{"formula": "slab of Pca2_1 Hf₀.₅Zr₀.₅O₂(111) in contact on both sides with the (111) surface of short-circuited platinum electrodes", "case": "6 cation planes thick, ordered alloy, fcc Pt strained to fit the film, abrupt single-domain model, polarization counted from cubic fluorite, polarized from bottom to top, with one O vacancy just above cation plane 1 from the bottom (by its place in the cubic fluorite), on a site that is threefold in the bulk, one per 45 Å², neutral cell, planes counted from the interface that the polarization points away from", "xc": "r2SCAN+rVV10", "remark": "not checked against measurements; an electrode reconstructed; the vacancy moved to another sort of site, and these values are for that one", "defect-induced Δ(E_band − E_F) in cation plane 1 [eV]": -0.24, "defect-induced Δ(E_band − E_F) in cation plane 2 [eV]": -0.28, "defect-induced Δ(E_band − E_F) in cation plane 3 [eV]": -0.19, "defect-induced Δ(E_band − E_F) in cation plane 4 [eV]": -0.14, "defect-induced Δ(E_band − E_F) in cation plane 5 [eV]": -0.11, "defect-induced Δ(E_band − E_F) in cation plane 6 [eV]": -0.08}